Computed values

PET-OMat-S (machine-learned potential) run on Ca₅Mg₄Y (space group P4/mmm, no. 123) finished: lowest ω_opt(Γ) (< 0 if imaginary) = 47.84 cm^-1
PBEsol run on Co4Ni (space group Immm) finished: lowest ω_opt(Γ) (< 0 if imaginary) = 122.6 cm^-1
PET-OMAD-S (machine-learned potential) run on HfNb₂B₄ (space group Immm, no. 71) finished: lowest ω_opt(Γ) (< 0 if imaginary) = 161.4 cm^-1
rVV10 run on Mg₂Al₂S₂Se₃ (space group P3̄m1, no. 164) finished: lowest ω_opt(Γ) (< 0 if imaginary) = 38.49 cm^-1